Within LDA, wurtzite Ga0.75Sc0.25N with 16.7% La on the cation sublattice (zero external stress, random alloy modelled by one Ga28Sc12La8N48 SQS) (remark: not checked against measurements) is found to have a lattice constant a of 3.379 Å and a lattice constant c of 5.259 Å. Within PBEsol, polar o-ZrO2 with 9.38% of the cations replaced by Co and 4.69% of the O sites left vacant as compensation (zero external stress, random alloy modelled by one Zr29Co3O61 SQS) (remark: not checked against measurements) is found to have a lattice constant a of 5.226 Å, a lattice constant b of 5.036 Å and a lattice constant c of 5.092 Å. anatase TiO2 co-doped with 1 Lu and 1 Ta on Ti sites per 8 formula units (lowest-energy configuration found, relaxed to zero stress, space group P-4, parent anatase axes with a ≤ b) was studied in LDA (remark: not checked against measurements), where its lattice constant a equals 3.791 Å, its lattice constant b equals 3.791 Å, its lattice constant c equals 9.741 Å and its volume per formula unit equals 35.00 Å³. Within r2SCAN, Ca+Zr co-substituted Al0.75Sc0.25N in the zinc blende structure (cation site fractions: Ca 2.08%, Zr 2.08%) (zero external stress, random alloy modelled by one Al34Sc12ZrCaN48 SQS) (remark: not checked against measurements) is found to have a lattice constant a of 4.527 Å.